DFT results

| formula | system | theory | remark | absolute IR intensity A per cell (E-field perpendicular to the surface) [km/mol] |
|---|---|---|---|---|
| β-Si3N4(0001) functionalized with OH at 6.0/nm² and NH at 6.0/nm² | band of the rock of CH3 bonded to Si (mixed with the torsion of OH bonded to Si; the 3rd highest in wavenumber of 3 such; 3 modes per cell) at the reacting site after the step O-H* + SiMe3(NMe2) → O-SiMe3* + HNMe2, A_cell = 1.5 nm² | r²SCAN+rVV10 | not checked against measurements; the product may have lower forms; less sure, as it couples to atoms that were held | 14 |
| hydroxylated α-cristobalite SiO2(101) (single silanols, 4.9 OH/nm²) | band of the bend of CH bonded to two C and Ru (the 2nd highest in wavenumber of 6 such; one mode per cell) at the reacting site after the step O-H* + RuCpEt(CO)2 → O-Ru(C5H5)(CO)2* + C2H6, A_cell = 1.6 nm² | rev-vdW-DF2 | not checked against measurements; the product may have lower forms | 0.0 |